{"formula": "Si(CN2)2", "sg": "Pn-3m", "xc": "r2SCAN+rVV10", "magnetic moment [Bohr magnetons per atom]": 0.0}
{"formula": "ErCuO2", "sg": "R-3m", "xc": "r2SCAN", "lattice thermal conductivity κ_a at 300 K from r2SCAN BTE calculations [W/m-K]": 19.17, "κ_lat,b (300 K, BTE, r2SCAN) [W/m-K]": 19.17, "r2SCAN BTE lattice thermal conductivity along c at 300 K [W/m-K]": 21.00, "phonon mean free path at which the normalized cumulative κ_L reaches 0.5 (BTE with r2SCAN, T = 300 K) [nm]": 155.1, "Tr(κ_L)/3 of the isotopically pure material at 300 K (BTE, r2SCAN functional) [W/m-K]": 20.13, "relative weight of four-phonon processes in the scattering of heat-conducting phonons at 300 K (r2SCAN Boltzmann transport) [%]": 16.6}
{"formula": "Y4As3", "sg": "R-3m", "xc": "r2SCAN", "product λ⟨ω²⟩ of EPC constant and mean square phonon frequency in r2SCAN, with any SOC correction [meV²]": 53, "ω_log (r2SCAN, with any SOC correction) [meV]": 12.1}
{"formula": "Ba3BO3As", "sg": "P63/mmc", "case": "temperature: 300", "xc": "HSE06", "κ_L along the highest-κ_L direction (BTE, HSE06, 300 K) [W/m-K]": 1.56, "HSE06-BTE average κ_lat at 300 K with no isotope scattering [W/m-K]": 1.46, "HSE06-BTE ratio of four-phonon to total scattering for heat-conducting modes at T = 300 K [%]": 10.5, "Λ_50 at 300 K (phonon BTE, HSE06) [nm]": 21.9, "κ_L along a at 300 K (HSE06, BTE) [W/m-K]": 1.56, "lattice contribution to the thermal conductivity along b at 300 K (Boltzmann transport, HSE06 hybrid functional) [W/m-K]": 1.56}